Calculated properties

Zn6Se5Te (space group P31m) by HSE06 hybrid DFT → cell parameter a 7.060 Å, lattice parameter c 6.688 Å, ρ 5.261 g/cm^3, nearest-neighbor distance averaged over all atoms 2.483 Å, smallest interatomic separation 2.458 Å
Y3NiSn5 (space group P31m) by r2SCAN meta-GGA → cell parameter a 7.756 Å, lattice parameter c 4.220 Å
IrTe6I3 (space group R-3c), Cl substituting for I, 1 in 12 by HSE06+D3 → cell parameter a 15.50 Å, lattice parameter c 9.894 Å, ⟨d_NN⟩ (dopant site, 2-fold coordination) 2.772 Å, relative change in volume per atom -1.270 %
Ba6NiSr8 (space group R-3) by r2SCAN meta-GGA → cell parameter a 11.68 Å, lattice parameter c 21.52 Å, ρ 3.102 g/cm^3, nearest-neighbor distance averaged over all atoms 3.697 Å, smallest interatomic separation 2.971 Å
delafossite CuInO2, Bi_Cu, substituted fraction x = 1/7 by r2SCAN meta-GGA → cell parameter a 3.302 Å, lattice parameter c 17.92 Å, ⟨d_NN⟩ (dopant site, 2-fold coordination) 2.275 Å, relative change in volume per atom 2.478 %
Cu3PS2Se2 (space group Pmn21), Bi substituting for Se (site 1 of 2), 1 in 8 by r2SCAN meta-GGA → cell parameter a 7.338 Å, lattice parameter b 6.603 Å, lattice parameter c 6.306 Å, ⟨d_NN⟩ (dopant site, 4-fold coordination) 2.617 Å, relative change in volume per atom 2.099 %
SSeSn (space group Pm), I_S (site 2 of 4), 12.5% I-doped by r²SCAN+D3(BJ) → cell parameter a 6.532 Å, lattice parameter b 3.779 Å, lattice parameter c 12.50 Å, ⟨d_NN⟩ (dopant site, 3-fold coordination) 3.030 Å, relative change in volume per atom 4.308 %
La3MnGaSe7 (space group P63), P substituting for Se (site 2 of 3), 1 in 28 by r2SCAN meta-GGA (remark: not the ground state) → cell parameter a 10.59 Å, lattice parameter c 6.449 Å, average distance from the impurity site to its closest neighbour 2.303 Å, relative change in volume per atom -0.441 %
wadsleyite (Mg2O4Si), Na_Mg (site 1 of 3), substituted fraction x = 1/8 by r2SCAN meta-GGA → cell parameter a 5.773 Å, lattice parameter b 11.49 Å, lattice parameter c 8.267 Å, ⟨d_NN⟩ (dopant site, 6-fold coordination) 2.189 Å, relative change in volume per atom 1.870 %
Pd3Se (space group Cmcm), Br_Se, substituted fraction x = 1/8 by r2SCAN meta-GGA → cell parameter a 7.764 Å, lattice parameter b 5.592 Å, lattice parameter c 6.158 Å, ⟨d_NN⟩ (dopant site, 6-fold coordination) 2.534 Å, relative change in volume per atom 0.265 %
PdSe2 (space group Pbca), In_Pd, substituted fraction x = 1/8 by DFT (PBEsol) → cell parameter a 6.218 Å, lattice parameter b 6.215 Å, lattice parameter c 6.217 Å, ⟨d_NN⟩ (dopant site, 6-fold coordination) 2.769 Å, relative change in volume per atom 3.804 %
MoNbW2 (space group F-43m) by r2SCAN meta-GGA → cell parameter a 6.384 Å
K2Li2PbO4 (space group C2/m) by HSE06 hybrid DFT → cell parameter a 12.15 Å, lattice parameter b 3.375 Å, lattice parameter c 6.338 Å, ρ 4.959 g/cm^3, nearest-neighbor distance averaged over all atoms 2.162 Å, interaxial angle β in the conventional cell 110.6 °
Al3CuRh2 (space group P2/m) by r2SCAN meta-GGA (remark: doubtful: the cells may differ in a second way, such as a distortion that only some of them made, so their differences needn't come from the stated change) → cell parameter a 4.217 Å, lattice parameter c 6.666 Å
Ca2MgO6Ru (space group C2/m), Li_Mg, substituted fraction x = 1/4 by r2SCAN meta-GGA → cell parameter a 9.349 Å, lattice parameter b 5.428 Å, lattice parameter c 5.475 Å, ⟨d_NN⟩ (dopant site, 6-fold coordination) 2.058 Å, relative change in volume per atom -0.439 %
Ru4Sc3V (space group P4/mmm) by r2SCAN meta-GGA → cell parameter a 3.121 Å, lattice parameter c 12.73 Å
Bi2O4Sr (space group R-3m) by HSE06+D3 → cell parameter a 3.956 Å, lattice parameter c 30.24 Å, ρ 6.922 g/cm^3, nearest-neighbor distance averaged over all atoms 2.160 Å, average layer spacing d_avg 10.08 Å; vs measured: Bi2O4Sr (C2/m): density = 7.392 g/cm³ (from XRD lattice parameters)
Hf4AuC2S (space group P-6m2) by r2SCAN meta-GGA → cell parameter a 3.333 Å, lattice parameter c 13.00 Å
Mg2Rh3W (space group P4/mmm), Zn_Mg, substituted fraction x = 1/8 by r2SCAN meta-GGA → cell parameter a 2.915 Å, lattice parameter c 10.28 Å, ⟨d_NN⟩ (dopant site, 12-fold coordination) 2.732 Å, relative change in volume per atom -0.894 %
Y4AgIn (space group P4/mmm), Cu substituting for Ag, 1 in 4 by r2SCAN meta-GGA → cell parameter a 3.571 Å, lattice parameter c 13.16 Å, ⟨d_NN⟩ (dopant site, 8-fold coordination) 3.070 Å, relative change in volume per atom -0.871 %
HfIrNiPt (space group Pmmm), Ga_Pt, substituted fraction x = 1/8 by r2SCAN meta-GGA → cell parameter a 3.839 Å, lattice parameter b 3.844 Å, lattice parameter c 4.003 Å, ⟨d_NN⟩ (dopant site, 12-fold coordination) 2.747 Å, relative change in volume per atom -0.239 %
monoclinic HfO2 (space group P2_1/c), Mg_Hf, substituted fraction x = 1/8 by r2SCAN meta-GGA → cell parameter a 5.197 Å, lattice parameter b 5.129 Å, lattice parameter c 5.247 Å, ⟨d_NN⟩ (dopant site, 7-fold coordination) 2.176 Å, relative change in volume per atom -0.445 %
D019 Ti3Sn (space group P63/mmc) by r2SCAN meta-GGA → cell parameter a 5.889 Å, lattice parameter c 4.750 Å; vs measured: a = 5.92, c = 4.76 Å (D0_19)
AgIn3 (space group Pm-3m), Mg_In (10-fold site), substituted fraction x = 1/18 by r2SCAN meta-GGA → cell parameter a 6.705 Å, ⟨d_NN⟩ (dopant site, 10-fold coordination) 3.143 Å, relative change in volume per atom -0.818 %
As4Ca2Ni3Ti (space group C222), P_As (site 2 of 3), substituted fraction x = 1/12 by DFT (PBEsol) → cell parameter a 5.761 Å, lattice parameter b 5.777 Å, lattice parameter c 9.946 Å, ⟨d_NN⟩ (dopant site, 4-fold coordination) 2.256 Å, relative change in volume per atom -0.829 %
rocksalt MgSe (space group Fm-3m), Ti_Mg, substituted fraction x = 1/16 by r2SCAN meta-GGA → cell parameter a 5.462 Å, ⟨d_NN⟩ (dopant site, 6-fold coordination) 2.727 Å, relative change in volume per atom -0.120 %
Fe13Ge3 (space group Pm-3m), Li_Ge, substituted fraction x = 1/6 by DFT (PBEsol) → cell parameter a 5.627 Å, ⟨d_NN⟩ (dopant site, 8-fold coordination) 2.421 Å, relative change in volume per atom 0.017 %
Ga5In2Sb7 (space group I-4m2), B_Ga (site 2 of 3), substituted fraction x = 1/10 by r2SCAN meta-GGA → cell parameter a 4.375 Å, lattice parameter c 43.40 Å, ⟨d_NN⟩ (dopant site, 4-fold coordination) 2.376 Å, relative change in volume per atom -3.035 %
Al2AuLa (space group C2/m) by r2SCAN meta-GGA → cell parameter a 7.501 Å, lattice parameter b 4.329 Å, lattice parameter c 6.113 Å, ρ 7.146 g/cm^3, nearest-neighbor distance averaged over all atoms 2.761 Å, mean nearest-neighbour (NN) distance of aluminum for a coordination number of 10 2.963 Å
C5Hf2Nb3 (space group C2/m), Ti_Nb (site 1 of 2), substituted fraction x = 1/9 by r2SCAN meta-GGA → cell parameter a 5.549 Å, lattice parameter b 3.204 Å, lattice parameter c 13.22 Å, ⟨d_NN⟩ (dopant site, 6-fold coordination) 2.235 Å, relative change in volume per atom -0.536 %
CuRhSnTi (space group F-43m), Hf_Ti, substituted fraction x = 1/8 by r2SCAN meta-GGA → cell parameter a 6.281 Å, ⟨d_NN⟩ (dopant site, 8-fold coordination) 2.770 Å, relative change in volume per atom 0.979 %
Ni6Pt5 (space group P1) by DFT (PBEsol) → cell parameter a 4.508 Å, lattice parameter b 5.872 Å, lattice parameter c 5.889 Å